First-principles data

Formula	Symmetry	System	Theory	Remark	Result
tetragonal RuNi₄Al₅	P4/mmm	uniaxially strained by +1.5% along [001]	DFT (LDA)	-	average DOS within approximately ±0.2 eV of the Fermi level 0.422 states/eV per atom
tetragonal TiNbSn₂As₂	P4mm	+1.5% equibiaxial strain in (001)	DFT-HSE06	-	average DOS within approximately ±0.2 eV of the Fermi level 0.225 states/eV per atom; energy relative to the unstrained structure 7.590 meV per atom; average of the two in-plane principal stresses (tension taken as positive) 4.016 GPa
tetragonal ZrPt₇	I4/mmm	-	DFT-r2SCAN	-	average DOS within approximately ±0.2 eV of the Fermi level 0.866 states/eV per atom
trigonal CrRu₂MoN₄	P3̄m1	-	DFT-PBEsol	-	average DOS within approximately ±0.2 eV of the Fermi level 0.943 states/eV per atom
monoclinic MoTiTe₄	P2/m	lattice parameters set to HfTiTe₄ values	vdW-DF-cx	-	average DOS within approximately ±0.2 eV of the Fermi level 0.772 states/eV per atom; spin polarization P close to the Fermi level 18.92 %; maximum spin magnetic moment on a single atom 1.252 μ_B
cubic Hf₃GaC	Pm3̄m	-	TPSS	-	average DOS within approximately ±0.2 eV of the Fermi level 0.456 states/eV per atom
tetragonal CaMnAsH	P4/nmm	at 10 GPa	DFT-r2SCAN	-	average DOS within approximately ±0.2 eV of the Fermi level 0.346 states/eV per atom; spin polarization P close to the Fermi level -14.45 %; maximum spin magnetic moment on a single atom 2.111 μ_B
Ti2ReSSe5	Cm	on the lattice of Mo2ReSSe5	r²SCAN+D3(BJ)	-	average DOS within approximately ±0.2 eV of the Fermi level 0.709 states/eV per atom
hexagonal Hf₂S	P6₃/mmc	uniaxially strained by -1.6% along [11̄00]	HSE12s+SOC	doubtful	average DOS within approximately ±0.2 eV of the Fermi level 0.383 states/eV per atom
orthorhombic TiNiSi₃	Cmmm	-	AM05	-	average DOS within approximately ±0.2 eV of the Fermi level 0.290 states/eV per atom
IrPtAg2Al4	P4mm	+3% uniaxial strain along [100]	DFT (LDA)	-	average DOS within approximately ±0.2 eV of the Fermi level 0.319 states/eV per atom
cubic Ru₃Si	Fm3̄m	-	r²SCAN+rVV10	-	average DOS within approximately ±0.2 eV of the Fermi level 0.930 states/eV per atom; ⟨v_F⟩ 2.735 10⁵ m/s; spin polarization P close to the Fermi level 29.48 %; maximum spin magnetic moment on a single atom 1.689 μ_B
tetragonal FeRh₄ZnCd₂	P4/mmm	lattice parameters set to FeRh₄ZnIn₂ values	HSE12	-	average DOS within approximately ±0.2 eV of the Fermi level 0.294 states/eV per atom; spin polarization P close to the Fermi level -51.00 %; maximum spin magnetic moment on a single atom 3.826 μ_B
tetragonal FeIr₃Ga₂	P4/mmm	+2% biaxial strain in (110), no Poisson relaxation	DFT-r2SCAN	-	average DOS within approximately ±0.2 eV of the Fermi level 0.300 states/eV per atom; spin polarization P close to the Fermi level -28.92 %; maximum spin magnetic moment on a single atom 3.384 μ_B
α-Sr2VO4	I4/mmm	-	mBEEF	-	average DOS within approximately ±0.2 eV of the Fermi level 0.281 states/eV per atom; spin polarization P close to the Fermi level 99.62 %; maximum spin magnetic moment on a single atom 1.053 μ_B
C40 TaSi₂	P6₄22	-0.75% equibiaxial strain in (0001)	DFT-PBEsol	-	average DOS within approximately ±0.2 eV of the Fermi level 0.379 states/eV per atom; energy relative to the unstrained structure 2.368 meV per atom; average of the two in-plane principal stresses (tension taken as positive) -3.448 GPa
monoclinic AlTi	C2/m	-	DFT-PBEsol	-	average DOS within approximately ±0.2 eV of the Fermi level 1.002 states/eV per atom
ZrNi2Si2	I4/mmm	+2% biaxial strain in the (001) plane	rVV10	-	average DOS within approximately ±0.2 eV of the Fermi level 0.531 states/eV per atom
trigonal Ti₂Ni₄ZnAl	P3̄m1	uniaxially strained by -2.4% along [11̄00]	HISS	-	average DOS within approximately ±0.2 eV of the Fermi level 0.563 states/eV per atom; energy relative to the unstrained structure 3.583 meV per atom; uniaxial stress σ (positive in tension) -4.012 GPa
tetragonal V₂FeCo	P4/mmm	-	BLYP+SOC	-	average DOS within approximately ±0.2 eV of the Fermi level 1.296 states/eV per atom; maximum spin magnetic moment on a single atom 1.076 μ_B; max. abs. orbital moment on a single atom 0.037 μ_B
tetragonal Au₃TaTe₄	P4̄2m	-	optB88-vdW	-	average DOS within approximately ±0.2 eV of the Fermi level 0.098 states/eV per atom
rhombohedral MgIn₂SiSe₆	R3̄	-	vdW-DF-cx	-	average DOS within approximately ±0.2 eV of the Fermi level 0.083 states/eV per atom
monoclinic Mo₅Cr	C2/m	-	DFT-r2SCAN	-	average DOS within approximately ±0.2 eV of the Fermi level 0.580 states/eV per atom
La2Sc4Bi2S	Cm	-	HSE12s	-	average DOS within approximately ±0.2 eV of the Fermi level 0.757 states/eV per atom
rhombohedral Ir₂CuAl₄	R3̄m	-	DFT-r2SCAN	-	average DOS within approximately ±0.2 eV of the Fermi level 0.236 states/eV per atom
monoclinic Pt₄CuAl₃	P2/m	lattice parameters set to Ag₄CuAl₃ values	DFT-r2SCAN	-	average DOS within approximately ±0.2 eV of the Fermi level 0.304 states/eV per atom; Voigt–Reuss–Hill shear modulus 40.93 GPa; Hill-averaged Young's modulus 108.9 GPa; Voigt-Reuss-Hill Poisson ratio ν_VRH 0.330; longitudinal acoustic velocity (polycrystalline average) 3.640 km s⁻¹; polycrystalline transverse sound velocity 1.832 km s⁻¹
CoPd4Ni2Cu	P4mm	-	DFT (LDA)	-	average DOS within approximately ±0.2 eV of the Fermi level 1.283 states/eV per atom; spin polarization P close to the Fermi level -67.38 %; maximum spin magnetic moment on a single atom 1.888 μ_B
orthorhombic ordered Ti₂Al₀.₅Ga₀.₅	Cmmm	-	DFT-r2SCAN	-	average DOS within approximately ±0.2 eV of the Fermi level 0.545 states/eV per atom
tetragonal LaO₂	P4₂/mnm	-	DFT-PBEsol	doubtful: a missing or small moment may come from starting with too little spin, or none	average DOS within approximately ±0.2 eV of the Fermi level 0.301 states/eV per atom; energy per atom referenced to the C2/m structure 435.0 meV per atom
Heusler Co2MnGa	Fm-3m	-	DFT-r2SCAN	-	average DOS within approximately ±0.2 eV of the Fermi level 0.673 states/eV per atom; ⟨v_F⟩ 2.281 10⁵ m/s; spin polarization P close to the Fermi level 15.89 %; Voigt–Reuss–Hill shear modulus 100.5 GPa; Hill-averaged Young's modulus 255.3 GPa; C11 254.8 GPa
rhombohedral Sn₃Zn₂Te₅	R3̄m	at 4 GPa	DFT-PBEsol	-	average DOS within approximately ±0.2 eV of the Fermi level 0.213 states/eV per atom
trigonal Hf₆InGaN	P3m1	-	DFT-HSE06	-	average DOS within approximately ±0.2 eV of the Fermi level 0.627 states/eV per atom